DFT results

scalar-relativistic r²SCAN gives a free pair of neutral vanadium and zinc atoms (lowest-lying state found, measured from the free-atom dissociation limit) (remark: not checked against measurements) a potential energy of interaction with the atoms 0.25 Å apart of 7524.8 eV, a potential energy of interaction with the atoms 0.3 Å apart of 4861.1 eV, a potential energy of interaction with the atoms 0.35 Å apart of 3319.3 eV, a potential energy of interaction with the atoms 0.4 Å apart of 2367.3 eV, a potential energy of interaction with the atoms 0.45 Å apart of 1661.2 eV and a potential energy of interaction with the atoms 0.5 Å apart of 1167.0 eV.
scalar-relativistic ωB97M-V gives a free pair of neutral neon and lead atoms (lowest-lying state found, measured from the free-atom dissociation limit) (remark: not checked against measurements) a potential energy of interaction with the atoms 0.6 Å apart of 711.5 eV, a potential energy of interaction with the atoms 0.7 Å apart of 420.5 eV and a potential energy of interaction with the atoms 0.8 Å apart of 261.2 eV.